Computed values

| compound | symmetry | system | theory | surface formation energy [J/m^2] |
|---|---|---|---|---|
| NbPSc | Pnma | (010) surface, 7.1 Å thick layer | r2SCAN | 2.1 |